Simulation summary

- Tl3Y2BiS6 [C2/m]: r2SCAN+rVV10 V/N 26.1 Å³ per atom